DFT results

| crystal | system | method | remark | enthalpy at 298 K relative to the separated reactants [kJ/mol] |
|---|---|---|---|---|
| entrance-channel complex of the protolysis TiI4(g) + HN(CH3)2(g) → Ti(N(CH3)2)I3(g) + HI(g) | spin singlet | PBE0-D3(BJ)//ωB97X-D3(BJ) | not checked against measurements | -70.2 |